Within PBEsol ΔSCF on r2SCAN+rVV10 geometries, a C atom (in CH3; bonded to 3 H, and to Si of the surface) of reacted InMe3 (split into C2H6In (on O) and CH3 (on Si)) on amorphous SiO2 with 4.1 Si-CH3 per nm² (coverage 0.69 per nm²) (remark: not checked against measurements; one small patch, and a learned potential made the glass; other products may be lower) is found to have a C 1s core-level shift relative to C bonded to 3 H and In in gas-phase InMe3 of 0.27 eV. A C atom (bonded to H and 2 C) of intact adsorbed acetylacetone (enol) on hydroxylated monoclinic ZrO₂(-111) surface (4.5 bridging OH/nm²) (coverage 0.75 × 10¹⁴ cm⁻²) was studied in PBEsol ΔSCF on r2SCAN+rVV10 geometries (remark: not checked against measurements; at best metastable, as a reacted form is lower; a bond of the surface opens), where its C 1s CLS vs. gaseous acetylacetone (C site bonded to H and 2 C) equals -0.95 eV. A C atom (bonded to 3 H and C; 0.8 Å above the adsorbate-free surface's top heavy atom) of intact adsorbed acetylacetone (enol) on amorphous Al₂O₃ with 7.2 OH groups/nm² (coverage 0.90 × 10¹⁴ cm⁻²) was studied in HSE06 ΔSCF on r2SCAN+rVV10 geometries (remark: not checked against measurements; one small patch, and a learned potential made the glass; the surface is metastable, as it has a lower form), where its C 1s binding energy shift relative to C bonded to 3 H and C in gas-phase Hacac (1.50 Å from its heavy neighbor) equals 0.11 eV. A C atom (bonded to N and 2 C, and to Ir of the surface; one of 2 alike) of intact adsorbed benzotriazole on pristine Ir(111) (coverage 0.98 × 10¹⁴ cm⁻²) was studied in r2SCAN ΔSCF on r2SCAN+rVV10 geometries (remark: not checked against measurements), where its core-level C 1s binding-energy shift (relative to C bonded to N and 2 C in gaseous benzotriazole, 1.38, 1.40 and 1.41 Å from its heavy neighbours, after adding the adsorbate-free surface's work function) equals -0.32 eV, its initial-state part of the C 1s shift (relative to C bonded to N and 2 C in gaseous benzotriazole, 1.38, 1.40 and 1.41 Å from its heavy neighbours, after adding the adsorbate-free surface's work function) equals 2.60 eV and its final-state (screening) part of the C 1s shift (relative to C bonded to N and 2 C in gaseous benzotriazole, 1.38, 1.40 and 1.41 Å from its heavy neighbours, after adding the adsorbate-free surface's work function) equals -2.92 eV. A C atom (in C3H7ClSi; bonded to 2 H and 2 C) of reacted Si(nPr)Cl3 (split into C3H7ClSi (on Co) and 2 × Cl (on Co)) on bare Co(0001) (coverage 1.19 per nm²) was studied in PBEsol ΔSCF on r2SCAN+rVV10 geometries (remark: not checked against measurements; other products may be lower; the hole is probably overscreened in this small cell; a charge-transfer final state, so the main line may lie higher), where its core-level C 1s binding-energy shift (relative to C bonded to 2 H and 2 C in gaseous Si(nPr)Cl3, after adding the adsorbate-free surface's work function) equals -1.16 eV. Within RPBE ΔSCF on r2SCAN+rVV10 geometries, a C atom (bonded to 2 H and 2 C; one of 2 alike) of intact adsorbed BuNH2 on Mo(110) slab with a p(2×1) array of O adatoms in threefold-coordinated hollows (½ monolayer) (coverage 0.89 × 10¹⁴ cm⁻²) (remark: not checked against measurements; the hole is probably overscreened in this small cell) is found to have a core-level C 1s binding-energy shift (relative to C bonded to 2 H and 2 C in gaseous BuNH2, 1.52 and 1.52 Å from its heavy neighbours, after adding the adsorbate-free surface's work function) of -0.41 eV. Within r2SCAN ΔSCF on r2SCAN+rVV10 geometries, a C atom (in CF2; bonded to 2 F, and to Si and Ge of the surface) of reacted CF2 (inserted into a surface Ge-Si bond) on Si₀.₅Ge₀.₅(100)(2×1) surface with one hydrogen atom bonded to each end of every dimer (coverage 0.82 × 10¹⁴ cm⁻²) (remark: not checked against measurements; one random arrangement of the alloy; other products may be lower) is found to have a C 1s BE shift from C with 2 bonded F neighbors in CF₂ vapor of -6.08 eV, a C 1s binding-energy shift excluding final-state relaxation, relative to C coordinated to 2 F in gaseous CF₂ of -1.45 eV and a screening contribution to the C 1s binding energy shift with respect to C bound to 2 F atoms in gaseous CF₂ of -4.63 eV. Within HSE06 ΔSCF on r2SCAN+rVV10 geometries, a C atom (bonded to 2 H, C and Zn) of intact adsorbed ZnEt2 on hydroxylated (-111) surface of monoclinic HfO₂ with 2.3 terminal and 2.3 bridging OH groups per nm² (coverage 0.76 × 10¹⁴ cm⁻²) (remark: not checked against measurements) is found to have a core-level C 1s binding-energy shift (relative to C bonded to 2 H, C and Zn in gaseous ZnEt2) of -1.09 eV.